Calculated properties

At the PBEsol level, a V_{Tl}^0 center (4-fold site) in Tl2CO3 in C2/m (36-site supercell) shows a net spin moment of the cell of 0.936 μB and a largest spin moment on one atom of 0.122 μB.